DFT results

formula	space group	functional	result
Zr2PtPdAl2	Amm2	SG4	density of states within about 0.4 eV of the Fermi energy 0.625 states/eV per atom
vanadium	Im-3m	PBEsol+DMFT	long-time d-shell moment in the paramagnet (maximum over sites) 0.347 μB; largest instantaneous d-shell magnetic moment 1.930 μB